{"formula": "ordered Sr0.5Ca0.5Sb2O4", "sg": "No. 8", "xc": "MACE-MPA-0+D3(BJ) (machine-learned potential)", "Voigt–Reuss–Hill shear modulus [GPa]": 13.87, "E_VRH [GPa]": 36.83, "VRH Poisson's ratio": 0.328}
{"formula": "BaPb2Te2Se", "sg": "Immm", "xc": "LDA", "Voigt–Reuss–Hill shear modulus [GPa]": 21.09, "E_VRH [GPa]": 54.99, "VRH Poisson's ratio": 0.303, "speed of sound (longitudinal, polycrystalline) [km s⁻¹]": 3.201, "polycrystalline transverse sound velocity [km s⁻¹]": 1.700}
{"formula": "HgZn5S4Te2", "sg": "No. 146", "xc": "PET-OMat-S (machine-learned potential)", "Voigt–Reuss–Hill shear modulus [GPa]": 23.99, "E_VRH [GPa]": 62.80, "C11 [GPa]": 90.05, "C12 [GPa]": 41.82, "C13 [GPa]": 31.39, "C33 [GPa]": 104.0}
{"formula": "MoNi5", "sg": "No. 65", "xc": "EAM (force field)", "Voigt–Reuss–Hill shear modulus [GPa]": 54.00, "E_VRH [GPa]": 145.8, "VRH Poisson's ratio": 0.350, "speed of sound (longitudinal, polycrystalline) [km s⁻¹]": 4.988, "polycrystalline transverse sound velocity [km s⁻¹]": 2.397, "θ_D from elastic constants [K]": 355.8}